{"compound": "organosilicate glass (SiCOH) with two methyl groups to three Si (modelled as Si27C18O45H54)", "system": "reaction Si-CH3 + HF → Si-F + CH4 of one molecule with one Si-CH3 bond, at one 1.84 Å bond picked as typical, with the attacked Si bonded to 3 O and 1 C, and the leaving C to 3 H and 1 Si at angles of 110°, 111° and 111° to the bond", "method": "r2SCAN+rVV10", "remark": "the glass is a bond-switching model", "zero-point energy correction to the pre-reaction complex energy (relative to the free gas and the empty glass) [eV]": 0.08, "zero-point energy correction to the transition-state energy relative to the free gas and the empty glass [eV]": -0.02, "ZPE of products minus ZPE of reactants (free gas and empty glass as reactants, by-product removed to the gas phase) [eV]": 0.04}